First-principles data

According to r²SCAN+SOC, MoSe3 (space group Imma, No. 74) has a density of states within about 0.4 eV of the Fermi level of 0.653 states/eV per atom.

According to AM05, Zr2TaRu6Sn3 (space group Cmmm, No. 65) has a density of states within about 0.4 eV of the Fermi level of 0.523 states/eV per atom.

According to GGA-PBEsol, AuCu4Sn3 (space group Pmm2, No. 25) has a density of states within about 0.4 eV of the Fermi level of 0.392 states/eV per atom.

At the HSE level, ordered Mg2.5Cd0.5Zn2Sn (space group I4/mmm, No. 139) (+2.4% (001) biaxial strain, out-of-plane dimension fixed) shows a density of states within about 0.4 eV of the Fermi level of 0.318 states/eV per atom.

At the rev-vdW-DF2 level, WC-type NbN shows a density of states within about 0.4 eV of the Fermi level of 0.158 states/eV per atom.

According to GGA-PBEsol, Mn3WB8 (space group Fmmm, No. 69) has a density of states within about 0.4 eV of the Fermi level of 0.435 states/eV per atom, a spin polarisation near the Fermi level of 6.09 %, a shear modulus (Hill average) of 166.8 GPa, a Young's modulus (Hill average) of 418.1 GPa, a highest zone-centre vibration of the computed cell of 932.9 cm⁻¹ and a largest spin moment on one atom of 2.110 μB.

At the HSE level, B2 CoAl shows a density of states within about 0.4 eV of the Fermi level of 0.248 states/eV per atom.

At the GFN1-xTB (tight binding) level, TaSi5C6 (space group P3m1) shows a density of states within about 0.4 eV of the Fermi level of 0.228 states/eV per atom.

At the SOGGA level, Ti4CuAgAl6 (space group C2/m) shows a density of states within about 0.4 eV of the Fermi level of 0.524 states/eV per atom and an energy of mixing from Ti2AgAl3 and Ti2CuAl3 in the Cmmm structure of 4.861 meV/atom.

At the LDA level, VCo (space group P2/m, No. 10) shows a density of states within about 0.4 eV of the Fermi level of 1.008 states/eV per atom.

According to GGA-PBEsol, ordered Mg0.25Cd0.75ZnZr (space group I4mm, No. 107) has a density of states within about 0.4 eV of the Fermi level of 0.528 states/eV per atom, a shear modulus (Hill average) of 38.95 GPa, a Young's modulus (Hill average) of 101.3 GPa, a highest zone-centre vibration of the computed cell of 221.8 cm⁻¹, an energy of mixing from MgZrZn and CdZrZn in the P4/nmm structure of -17.11 meV/atom and a Poisson's ratio (Hill average) of 0.300.

At the LAK level, Mg2Ni3PdAl2 (space group I4mm) shows a density of states within about 0.4 eV of the Fermi level of 0.458 states/eV per atom.